Task: estimate the r²SCAN result for a rock-salt KH(100) slab.
Answer: VBM depth below vacuum 4.07 eV

Task: estimate the r²SCAN result for a tetragonal La2Ni4AlSi3(001) slab (P-4m2, tetragonal) (spin-unpolarized).
Answer: surface energy σ 1.61 J/m²

Task: estimate the r²SCAN result for tetragonal Al2TeS2 (I41md, tetragonal).
Answer: shear modulus μ 23 GPa and Young's modulus E 55 GPa

Task: estimate the r²SCAN result for cubic Mn3Co2 (P4132, cubic).
Answer: average volume per atom 12.9 Å3/atom

Task: estimate the r²SCAN result for monoclinic Ba2Ru3O10 (C2/m, monoclinic).
Answer: density 5.71 g/cm^3, energy above the convex hull of competing phases 60 meV atom⁻¹ and cohesive energy per atom 5.09 eV/atom

Task: estimate the r²SCAN result for monoclinic YbNbO4 (C2/c, monoclinic) (remark: the magnetic order is undecided).
Answer: net spin moment 0.17 μB per atom

Task: estimate the r²SCAN result for orthorhombic TiWB2 (Amm2, orthorhombic).
Answer: bulk modulus B 295 GPa

Q: What does r²SCAN give for an orthorhombic Mn3Fe(114) slab (Immm, orthorhombic)?
A: The surface energy σ is 2.17 J/m².

Q: What does r²SCAN give for a monoclinic Cd2Si2Sb3P(11-1) slab (C2, monoclinic)?
A: The surface energy σ is 0.53 J/m².

Q: What does r²SCAN give for tetragonal MnCu8 (I4/mmm, tetragonal)?
A: The shear modulus μ is 55 GPa and the Young's modulus E is 148 GPa.

Task: estimate the r²SCAN result for a tetragonal GdNi2P2(102) slab (I4/mmm, tetragonal).
Answer: surface energy σ 1.25 J/m²

Q: What does spin-polarised G0W0 from HSE06 give for monoclinic SrV4O8 (C2/m, monoclinic)?
A: The separation between the conduction band edge and the lowest unoccupied d level in G₀W₀ starting from HSE06 is 0.00 eV.